Computed values

Mo(CH2CHCH2)Cp(CO)2 adsorbed on Mo(110) precovered with 11.4 O per nm², 1.75 nm² cell
functional: rev-vdW-DF2
remark: this method missed its lab check on clean surfaces; the layer rearranges into a higher form than its reference, and a lower one may exist; the layer has a lower arrangement that the search missed
adsorption energy (negative if bound): -1.57 eV

a-Si3N4 (NH2 areal density = 4.3 nm⁻², NH areal density = 4.3 nm⁻²), etch step (*N)2Si(OH)2 + H2O(g) + H2O(g) → (*N)Si(OH)3 + *NH + H2O(g) (H2O breaking the Si-N back bond, with a second H2O as the proton's relay; once the site has reacted with 1 H2O), at the Si that starts bonded to O at 1.63, O at 1.66, N at 1.75 and N at 1.79 Å, whose 1.75 Å bond breaks, 1.16 nm² cell
functional: rev-vdW-DF2//r2SCAN+rVV10
remark: not checked against measurements; its edge-sharing tetrahedra may be unusually reactive; one patch of a glass that a learned potential made; one site of one small amorphous model; the surface is metastable, as it has a lower form
reaction energy (from the separated reactants to the separated products): 0.54 eV
reaction energy (from the separated reactants to the adsorbed products, before desorption): 0.21 eV